Calculated properties

According to r²SCAN on HSE06 geometries, the fluorine–carbon complex ($\mathrm{F_{i}}$–$\mathrm{C_{Si}}$) in diamond cubic silicon (Fd-3m) (charge 0, spin 1/2, about Cs symmetry, nucleus: C with 4 Si at 1.95 to 2.01 Å, part of the defect, 1.95 Å from the atom with the most spin) (remark: this charge is never the stable one; probably depends on the cell's size) has an integrated spin magnetization in the atom's Voronoi volume of 0.033 electrons.